First-principles data

Calculations on Cu₁₆Mg₆Si₇(311) (Fm3̄m, no. 225) with PBEsol yield a surface energy of 1.5 J/m².
With r²SCAN+rVV10, we obtain for the (21-30) surface of KMo3Se3 (P63/m) a work function of 3.8 eV.
With DD-RSH-CAM, as a correction to r²SCAN+rVV10, we obtain for Ba₃BeO₄(0001) (R3̄c, no. 167) (remark: about 1.1 eV less on a face of like energy) an ionisation energy by DD-RSH-CAM of 5.00 eV and an electron affinity by DD-RSH-CAM of -0.62 eV.
Calculations on AgAuO₄Sc₂ (P2/m, no. 10) with r²SCAN+rVV10 yield a density of 6.98 g/cm³ and a cohesive energy of 5.86 eV/atom.
With r2SCAN, we obtain for KMo₃N₄ (P3̄m1, no. 164) a net magnetic moment of 0.0 μB per atom.
With HSE06, we obtain for La7Ti8Sb8O45(BO3) (P3) a net magnetic moment of 0.0 μB per atom.
Calculations on VPO2F6 (P1) with HSE06 yield a calculated band gap of 5.2 eV.
With r²SCAN+rVV10, we obtain for Ca₃NSb (Pm3̄m, no. 221) a density of 3.77 g/cm³ and a cohesive energy of 4.18 eV/atom.
Calculations on Ag₂Au₃B₂Pt₁₃ (P31m, no. 157) with r2SCAN yield a volume of 15 Å³ per atom.
Calculations on cryolite-type Cl₆Na₃Sc with r²SCAN+rVV10 yield a formation energy of -2.3 eV per atom.
With r²SCAN+U+rVV10, we obtain for Cl₄Cr₁₂F₂Ge₆O₂₇ (C2, no. 5) a bulk modulus of 30 GPa.
With r2SCAN, we obtain for KBa3MgTa3N8 (P21/c) a shear modulus of 34 GPa and a Young's modulus of 90 GPa.
Calculations on Ag₃Br₄(112̄0) (R3̄m, no. 166) with r²SCAN+rVV10 yield a work function of 6.4 eV.
With r2SCAN, we obtain for the (123) surface of SrZnF4 (I41/a) (remark: perhaps lowered by a distortion) a surface energy of 0.6 J/m².
With r2SCAN, we obtain for Hf₃Pb₂Ru₂(001) (I4/mmm, no. 139) a surface energy of 0.2 J/m².
Calculations on NaPSn (P6₃mc, no. 186) (scheme: MBD-FI, parts: layers) with HSE06+MBD-FI (on r²SCAN+rVV10's structures) (remark: unreliable with an alkali metal) yield an exfoliation energy in HSE06+MBD-FI of 77.3 meV/Å².
Calculations on Ag₃HgPd₄ (P4/mmm, no. 123) with r2SCAN yield a density of 12.00 g/cm³, a cohesive energy of 3.31 eV/atom and a states at Fermi level of 0.183 per eV per atom.
With r2SCAN, we obtain for Ba₅O₁₅W₄ (P6₃/mmc, no. 194) a formation energy of -2.8 eV per atom.
With r2SCAN, we obtain for Ti2W3N5 (C2) a net magnetic moment of 0.0 μB per atom.
With r2SCAN, we obtain for P₄Sc₃Zr (P6₃/mmc, no. 194) a formation energy of -1.6 eV per atom.
With r2SCAN, we obtain for N₃NbTi₂ (P4/nmm, no. 129) a shear modulus of 167 GPa and a Young's modulus of 425 GPa.
With r²SCAN+rVV10, we obtain for K₂MgS₄Si (Fddd, no. 70) a formation energy of -1.4 eV per atom.
With r²SCAN+rVV10, we obtain for BiLiSe₂ (P3̄m1, no. 164) a binding energy of a hydrogen-like acceptor of 7.9 meV, an orbital radius of a hydrogen-like acceptor of 19.8 Å, a binding energy of a hydrogen-like donor of 2.3 meV, an orbital radius of a hydrogen-like donor of 74.2 Å and a static permittivity that screens a point charge of 42.8.
Calculations on As₁₆Bi₃₁ClS₃₁Tc (Pm, no. 6) with r²SCAN+rVV10 yield a formation energy of -0.3 eV per atom.